AlCuTi<sub>2</sub> (P4/mmm) was studied in r2SCAN (remark: With all its spins parallel, the crystal lies 3.8 meV per spin above this order in r2SCAN, which is far more than in the model. So its spins don't follow the model, and none of these values can be relied on), where its Curie Weiss temperature equals 133 K.